First-principles data

Crystal; Space group; Case; Functional; Remark; Result
anatase-type TiO2 with a clean exposed (101) plane; -; ordered monolayer of the sulfonic acid C18H38O3S (R-SO3H → RSO3* + H*, R = octadecyl, H* on a surface anion), 5.17 molecules per nm², 2 per cell; optB88-vdW on rev-vdW-DF2 geometries; not checked against measurements; grafting energy per molecule from the vapour onto the ungrafted surface (favourable when negative) -3.69 eV
CuHf5Sb3; #193; r2SCAN structure; LAK; -; "(ρ₀λ)_a, constant mean free path 33.1 ×10⁻¹⁶ Ω m²; product of bulk resistivity and electron mean free path for current along c, with constant mean free path 13.3 ×10⁻¹⁶ Ω m²; ρλ (constant λ, from direction-averaged σ) 22.2 ×10⁻¹⁶ Ω m²"
AlN; -; germanium dopant on an aluminum site (GeAl), charge -1, no free-carrier scattering, 1e20 defects/cm³; HSE06 (partly with r2SCAN force constants) + T-matrix and Boltzmann transport; "the same calculation in r2SCAN missed its lab check on dopants that give free carriers; the defect's scattering is probably a little low"; "average phonon-defect scattering rate at 2 THz 19 ns⁻¹; average phonon-defect scattering rate at 3 THz 380 ns⁻¹; average phonon-defect scattering rate at 4 THz 69 ns⁻¹; average phonon-defect scattering rate at 6 THz 140 ns⁻¹; average phonon-defect scattering rate at 8 THz 130 ns⁻¹; average phonon-defect scattering rate at 12 THz 140 ns⁻¹"
reactant complex of the gas-phase reaction HfCpCl3 + SiH3OH → Hf(OSiH3)Cl3 + CpH; -; "singlet; second reactant: a molecular model of a lone silanol, in its smallest model; surface modeled: silica"; PBE0-D3(BJ)//ωB97X-D3(BJ); not checked against measurements; relative enthalpy at 298 K (vs. separated reactants) -42.2 kJ mol⁻¹
CH2C(CH2)CCH* → CH2C(CH)CCH* + H* on Ru/Si-terminated RuSi(110) with the CsCl structure; -; -; harmonic transition-state theory on rev-vdW-DF2; this method missed its lab check on barriers; "decadic logarithm of the forward rate coefficient in s⁻¹ at 200 °C 6.7; decadic logarithm of the forward rate coefficient in s⁻¹ at 300 °C 8.0; decadic logarithm of the forward rate coefficient in s⁻¹ at 400 °C 8.9; log10 of the reverse rate coefficient in s⁻¹ per surface site at 300 °C, for unit coverages of the reacting species 9.5"
Bi/h-BN free-standing monolayer with a pentagon-heptagon grain boundary, tilt angle 21.8°, homoelemental N-N bonds (one Bi atom); -; where it lands from above; r2SCAN+rVV10; -; "Bader partial charge of bismuth 0.04 e; Bi magnetic moment (Hirshfeld) 2.80 Bohr magnetons; total magnetic moment 3 Bohr magnetons; shortest Bi-B distance 3.74 Å; shortest Bi-N distance 3.76 Å"
aqueous [In(C6H5N3)(H2O)5]³⁺ ion; -; "octahedral, singlet, ligand bound by 1 ring N, protonated at ring N; ligand, in any protonation state: benzotriazole"; B3LYP-D4/C-PCM with 12 explicit outer waters; -; "In–N(ligand ring) bond length (mean) 2.231 Å; average indium–water bond length 2.209 Å; hydrogen-bond number NHB (donor: solute, acceptor: outer waters) 11; number of H-bonds accepted by the solute from the outer waters 3"
amorphous Si3N4 with 4.3 NH2 and 4.3 NH per nm²; -; "reaction RuO4 → RuO4* (in which the surface's Si-N bond parts) at a full inhibitor layer of butyltrihydroxysilane (bound by Si(nBu)(OH)3 + NH2* → SiC4H11O3* + NH3; 3.4 per nm²), less one molecule per cell,, 1.16 nm² cell, gas at 10 Pa"; transition-state theory on r2SCAN+rVV10; "not checked against measurements; a structure isn't fully relaxed; from a constrained structure, not a true saddle; its edge-sharing tetrahedra may be unusually reactive; one patch of a glass that a learned potential made; other bonds change too; the final products' energy is unknown; the reference layer relaxed to a lower form; the slab has a lower form; with estimated vibrations"; "log10 of the net rate per site in s⁻¹ at 150 °C, ignoring competing reactions -41.9; log10 of the net rate per site in s⁻¹ at 250 °C, ignoring competing reactions -33.7; log10 of the net rate per site in s⁻¹ at 350 °C, ignoring competing reactions -28.1"
gaseous Cr(CO)3; -; -; PBE0-D3(BJ); a ground state's spin is unsure; "magnitude of the dipole moment 0.92 D; ε_HOMO -5.12 eV; calculated HOMO–LUMO gap 2.23 eV; zero-point energy (ZPE) 58.4 kJ mol⁻¹; standard absolute molar entropy, 298 K 387 J/(mol K); harmonic wavenumber of the strongest infrared band 2066 cm⁻¹"
AgCa; #63; r2SCAN structure, axes a < c < b; DFT-r2SCAN; -; "specific Sharvin conductance, (001) plane 0.639 ×10¹⁵ S/m²; specific Sharvin conductance, (100) plane 0.429 ×10¹⁵ S/m²; specific Sharvin conductance, (010) plane 0.491 ×10¹⁵ S/m²; specific Sharvin conductance, (110) plane 0.451 ×10¹⁵ S/m²; specific Sharvin conductance, (101) plane 0.584 ×10¹⁵ S/m²; specific Sharvin conductance, (011) plane 0.631 ×10¹⁵ S/m²"
isolated neutral Sc–Co atom pair; -; lowest electronic state found, relative to the separate atoms; scalar-relativistic CCSD(T); not checked against measurements; "interaction energy at a separation of 1.1 Å 30.55 eV; interaction energy at a separation of 1.2 Å 16.14 eV; interaction energy at a separation of 1.3 Å 7.564 eV; interaction energy at a separation of 1.4 Å 2.698 eV; interaction energy at a separation of 1.5 Å 0.096 eV; interaction energy at a separation of 1.6 Å -1.159 eV"
borophosphosilicate glass with three B and two P to 14 Si (modelled as Si28B6P4O75); -; one HCl molecule, at one cell's bottleneck, in a ring of 7 Si, 2 B and 9 O atoms, centred 2.1 Å from the nearest atom of the undisturbed glass, closest contact H to O 1.95 Å; r2SCAN+rVV10; "not checked against measurements; the glass is a bond-switching model; for the intact gas, which may also react with the glass; the top is approximate, as no saddle converged"; "permeation barrier (highest point on the lowest-barrier path through the glass, relative to the free gas) 0.53 eV; overall diffusion barrier along the optimal minimum-energy path (MEP) through the glass, referenced to the lowest-energy site 1.13 eV; permeation-barrier zero-point correction ΔE_ZPE 0.06 eV"
the reaction W(CH3)3* → W(CH3)2* + CH3* on W(110); -; -; rev-vdW-DF2; -; "breaking W-C bond distance at the TS 2.71 Å; imaginary frequency of the transition state (magnitude, rigid slab) 108 cm⁻¹; net charge on the adsorbate at the saddle point (Bader partitioning) -0.58 e; change in forward activation energy on including zero-point energy -0.02 eV"
aqueous conversion of [Ru(OH)3(H2O)3]⁺ (octahedral, triplet) to [Ru(OH)3(H2O)2]⁺ (trigonal bipyramidal, singlet); -; balanced by liquid water; PBE0-D3(BJ)/SMD//B3LYP-D4 with no outer waters; not checked against measurements; standard Gibbs energy change at 25 °C -8.5 kJ mol⁻¹
the gas-phase dissociative electron attachment e⁻ + MoO2Cl2 → MoO2Cl + Cl⁻; -; -; ωB97M-V//ωB97X-D3(BJ); not checked against measurements; thermochemical threshold at 0 K 0.52 eV
elementary step CH3C(N)NH2* → CH3C(N)NH* + H* at the Al/Co-terminated (110) surface of CoAl; -; -; r2SCAN+rVV10//rev-vdW-DF2; "the same calculation in rev-vdW-DF2 missed its lab check; the slab's lower magnetic state isn't used"; transition-state energy relative to the adsorbed reactant 1.03 eV
α-quartz O2Si; #154; vanadium dopant on a silicon site, net spin 1 μB at charge 0 and 2 μB at charge -1; HISS; -; "mass-weighted structural difference ΔQ = (Σ mi ΔR_i²)^½ between charge states 0 and -1 2.07 amu^½ Å; maximum ionic displacement between the 0 and -1 charge states 0.14 Å"
amorphous mixed oxide of indium, gallium and zinc in the atomic proportions 1:1:2; -; "In atom (bonded to 5 O; 3.59 Å from the defect) at interstitial H (charge -1; as a hydroxyl; nearest metals Zn at 2.3 Å, Zn at 2.5 Å, Zn at 2.6 Å, In at 2.9 Å and Zn at 2.9 Å)"; HSE06 on r2SCAN geometries; "such values missed their lab check, which had only other elements; a learned potential made the glass; it may ionize in a larger cell; metals trap two of the electrons, and in HSE06 such forms are almost never as stable as charge +1; includes a lasting rearrangement of the glass"; QCC C_Q for In-115 245 MHz
clean Ge(001)-2×1, strained by −3.0% in its plane; -; reaction GeH4(g) → GeH3* + H* (dissociative adsorption) at the two atoms of one dimer (bare Ge and bare Ge), 2.41 nm² cell; transition-state theory on HSE06-D3(BJ)//r2SCAN+rVV10; r2SCAN+rVV10 missed its lab check on barriers; "log10 of the number of barrier crossings per second per free site from the gas at 1 Torr, 300 °C 0.4; log10 of the number of barrier crossings per second per free site from the gas at 1 Torr, 400 °C 0.8; log10 of the number of barrier crossings per second per free site from the gas at 1 Torr, 500 °C 1.2; log10 k_ads→TS (k in s⁻¹) at 300 °C 6.1; log10 k_ads→TS (k in s⁻¹) at 400 °C 7.0; log10 k_ads→TS (k in s⁻¹) at 500 °C 7.7"
dissociation of adsorbed EtCp into cyclo[C(CHCH3)CHCHCHCH]* and H* on the Rh(111) surface; -; -; optB88-vdW//rev-vdW-DF2; not checked against measurements; reaction energy for separately adsorbed reactants and products -0.39 eV
amorphous mixed oxide of indium, gallium and zinc in the atomic proportions 2:1:2; -; Zn atom (bonded to 5 O at 1.94 to 2.24 Å), defect-free, quenched sample 3; DFT-r2SCAN; "such values missed their lab check; a learned potential made the glass"; "⁶⁷Zn NMR quadrupolar coupling parameter C_Q -11.7 MHz; EFG asymmetry parameter η 0.89"
gaseous GeCl2(OPh); -; name: dichloro(phenoxo)germanium; ωB97M-V//ωB97X-D3(BJ); not checked against measurements; EA_adiab 3.84 eV
thiophene adsorbed on bare cubic TaN(100), distorted; -; coverage 0.65 per nm², intact; r2SCAN+rVV10; "this method missed its lab check; the thin slab distorts; the surface is metastable, as it has a lower form"; ΔE_ads (negative means binding) -2.71 eV
L10 CuAu; P4/mmm; r2SCAN structure; r2SCAN + SOC + Boltzmann transport with a constant mean free path; "the same calculation in r2SCAN missed its lab check; the lattice has imaginary phonons at 295 K in one or more functionals"; "single-band carrier concentration at 295 K from the absolute value of the mean RH 13.6 ×10²² cm⁻³; Hall mobility at 295 K normalized to a 1 nm mean free path 0.557 cm²/(V s)"
FSG (SiOF) with 7 at.% F (modeled as Si36F8O68); -; one Ar atom, at one cell's bottleneck, in a ring of 8 Si and 8 O atoms, centred 1.76 Å from the nearest atom of the undisturbed glass, closest contact Ar to F 2.62 Å; rev-vdW-DF2 on r2SCAN+rVV10 geometries; "not checked against measurements; the glass is a bond-switching model"; "permeation barrier (highest point on the lowest-barrier path through the glass, relative to the free gas) 1.01 eV; overall diffusion barrier along the optimal minimum-energy path (MEP) through the glass, referenced to the lowest-energy site 1.23 eV"
(000-1) face of 4H-SiC terminated by hydrogen; -; "reaction SiH2Cl2(g) + H* → SiH2Cl* + HCl(g) (exchange with a surface group; the two bonds swap partners) at a surface C atom, 0.98 nm² cell"; r2SCAN+rVV10; not checked against measurements; "binding energy of the reactant to the surface (negative if bound) -0.29 eV; energy of the separated products relative to the separated reactants 0.53 eV; E(adsorbed products before desorption) − E(separated reactants) 0.24 eV; ΔE for desorption of the volatile product 0.29 eV"
InGaZnO4 in the amorphous phase; -; "Zn atom (neighbours O at 1.94, 1.97 and 2.06 Å; nearest metal Zn at 3.19 Å; 1.72 Å from the defect) at an O vacancy (charge +2; the missing O was bonded to 3 In and 1 Zn; nearest metals Zn at 1.7 Å, In at 2.2 Å, In at 2.3 Å, Ga at 3.1 Å and Ga at 3.3 Å)"; DFT-r2SCAN; "such values missed their lab check; a learned potential made the glass; includes a lasting rearrangement of the glass"; "⁶⁷Zn NMR quadrupolar coupling parameter C_Q 40.0 MHz; EFG asymmetry parameter η 0.57"
(111)-oriented bixbyite Y2O3 with a clean surface; -; reaction Y(hfac)* + Hhfac(g) → Y(hfac)2* + H* (on O) at a top Y atom (originally bonded to 5 O), 1.94 nm² cell; r2SCAN+rVV10; "not checked against measurements; a state may be metastable"; reaction energy of ligand uptake -2.31 eV
amorphous In-Ga-Zn oxide (In:Ga:Zn = 2:1:1); -; "O atom (bonded to 3 In and 1 Zn; 2.41 Å from the defect) at an O vacancy holding one H (charge -1; as H on metal; the missing O was bonded to 3 In and 1 Zn; nearest metals Zn at 1.8 Å, In at 2.2 Å, In at 2.7 Å, In at 2.8 Å and In at 3.4 Å)"; DFT-r2SCAN; "such values missed their lab check; a learned potential made the glass; it may ionize in a larger cell; metals trap two of the electrons, and in HSE06 such forms are almost never as stable as charge +1"; "¹⁷O quadrupole coupling constant (C_Q) -2.90 MHz; EFG asymmetry parameter η 0.43"
β-Ga2O3 (C2/m) with substitutional Ce_Ga at a concentration of 3.2×10²¹ cm⁻³ (8.33% of Ga sites); -; periodic array of neutral dopants, site beside 6 O, at the undoped r2SCAN lattice, no spin-orbit coupling; HSE06 on r2SCAN geometries; not checked against measurements; "total magnetic moment per dopant 1 Bohr magnetons; local magnetic moment of Ce 0.93 Bohr magnetons; magnetic moment on the neighbours of Ce -0.02 Bohr magnetons"
CW; #187; randomly distributed substitutional S on C sites, 2.9 per 100 lattice sites, or 6% of the C sites; LDA on PBEsol geometries; -; DOS at EF 0.11 states/(eV atom)
cyclo[C(CH2CH3)(O)CHCHCHCH](ads) on Ir(211); -; -; RPBE//rev-vdW-DF2; the same calculation in rev-vdW-DF2 missed its lab check; ΔE_form with CH4, H2O and H2 gases as the energy reference 7.42 eV